Simulation summary

crystal	symmetry	system	functional	density of states within about 0.4 eV of the Fermi energy [states/eV per atom]
TaTi3Ge2Si6	C222	neutral Ge-site vacancy, 24-atom supercell	HSE12s	0.330